Within DFT (PBEsol), ZnMg₅Te₆ in No. 162 is found to have an energy of mixing ΔE_mix (reference states: MgTe and ZnTe, both in space group P63/mmc) of 14.35 meV atom⁻¹.